{"compound": "amorphous InGaZnO4 with 6.9 OH per nm²", "system": "tetrakis(dimethylamido)hafnium adsorbed on a full inhibitor layer of butanethiol (bound by BuSH + OH* → C4H9S* + H2O; 5.2 per nm²), less one molecule per cell,, 1.16 nm² cell", "method": "r2SCAN+rVV10", "remark": "not checked against measurements; one patch of a glass that a learned potential made; the slab has a lower form", "energy change on adsorption of the intact molecule (negative if bound) [eV]": -0.66}
{"compound": "near-interface N dangling bond back-bonded to two Si and one Ga for Si₃N₄ on polar GaN faces", "system": "1.1 Å into the amorphous Si3N4 from interface 1, the Ga face, (0001), of GaN against Si3N4, total charge 0, reaction: N-H + H′2 → N-H′ + HH′", "method": "r2SCAN + harmonic transition-state theory", "remark": "one path at one site in one model; only H's modes are counted; no tunnelling; not checked against measurements", "forward-rate isotope ratio, H over D, at T = 125 °C": 2.1, "forward-rate isotope ratio, H over D, at T = 400 °C": 2.0, "ratio of reverse rate constants for H and D, kr(H)/kr(D), at 125 °C": 2.1, "ratio of reverse rate constants for H and D, kr(H)/kr(D), at 400 °C": 2.0}
{"compound": "gaseous TiCp(OH)2⁻", "system": "triplet, anion of: (cyclopentadienyl)dihydroxotitanium", "method": "PBE0-D3(BJ)//ωB97X-D3(BJ)", "remark": "the singlet is spin-contaminated, so the true gap may differ much; a ground state's spin is unsure", "triplet-to-singlet electronic energy change [eV]": 0.17}
{"compound": "bare β-Si₃N₄ (0001) surface", "system": "C atom (bonded to 2 C and O, and to N of the surface) of intact adsorbed acetylacetone (enol), adsorbed at a surface density of 0.67 × 10¹⁴ per cm²", "method": "r2SCAN on r2SCAN+rVV10 geometries", "remark": "the surface is metastable, as it has a lower form; at best metastable, as a reacted form is lower", "Bader charge on C in the ground state [e]": 0.78, "q_Bader(C) with the core hole (hole charge included) [e]": -0.26, "increase in the adsorbate's Bader electron population with the core hole (an overestimate of the charge transfer)": 0.73}